hybrid DFT (HSE06) gives Li on Ge's site in rutile GeO2 in P42/mnm a shortest Li–O separation, defect charge -3 of 1.97 Å and a magnitude of the Li displacement from its lattice site for defect charge -3 of 0.01 Å.
hybrid DFT (HSE06) gives a Li-for-Si substitution (Li_Si) in low quartz (SiO2) (remark: this charge state isn't settled) a shortest Li–O separation, defect charge +1 of 1.91 Å and a magnitude of the Li displacement from its lattice site for defect charge +1 of 1.51 Å.